Calculated properties

We ran hybrid DFT (HSE06) on a Cr-for-B substitution in c-BN (charge -2, spin 5/2, about Td symmetry, nucleus: Cr with 4 N at 1.88 Å, part of the defect and with the most spin) (remark: transition-metal guests' couplings missed their lab check; the orbital term is left out, and may be large) and found that its principal ⁵³Cr hyperfine value (smallest in size) is 13.7 MHz, its principal ⁵³Cr hyperfine value (middle in size) is 13.7 MHz, its principal ⁵³Cr hyperfine value (largest in size) is 13.7 MHz and its core-polarization part of the isotropic ⁵³Cr hyperfine coupling is 38.5 MHz.